Calculated properties

compound	symmetry	system	method	remark	result	measured
Na₄Cu₂I₅Cl	C2/m, monoclinic	-	HSE12	-	calculated E_g^dir 3.682 eV	-
LaInS₂	R3̄m, rhombohedral	at a pressure of 1.5 GPa	r²SCANh	-	calculated E_g^dir 2.654 eV	-
Cu3N	Pm-3m	-0.8% biaxial strain in the (110) plane	HSE06	-	calculated E_g^dir 1.590 eV	Cu3N (Pm-3m): smallest direct gap 1.9 eV (direct Tauc gap, N-rich film sputtered in N2+Ar at 5.0 Pa, surface oxidised, transmission)
CdHfN₂	I4₁/amd, tetragonal	-	TM	-	calculated E_g^dir 1.683 eV	-
Cd6S5Te	R3	at 6 GPa	HSE06	-	calculated E_g^dir 2.136 eV	-
CsTlCu2Br4	I222	-	HSE06	doubtful: this method may have relaxed the cell to another structure than the given one	calculated E_g^dir 4.168 eV	-
ZnK₂CdF₆	P4/mmm, tetragonal	at a pressure of 3 GPa	HSE06	-	calculated E_g^dir 7.197 eV	-
Li₃NbS₂Se₂	Cmm2, orthorhombic	(100) plane strained biaxially by -0.8%	r²SCANh	-	calculated E_g^dir 3.732 eV	-
KScSe2	P3m1	-	r2SCAN	-	calculated E_g^dir 2.413 eV	-
C₆H₁₃ClN₂	Cmc2₁, orthorhombic	at a pressure of 1 GPa	r²SCAN+D3(BJ)	-	calculated E_g^dir 5.234 eV	-
CaBi₂TiO₆	R3, rhombohedral	at a pressure of 8 GPa	HSE06	-	calculated E_g^dir 4.119 eV; median of the optical transition energies 7.710 eV	-
La₂Ni₂O₇	Fd3̄m, cubic	-	BEEF-vdW	-	calculated E_g^dir 0.418 eV	-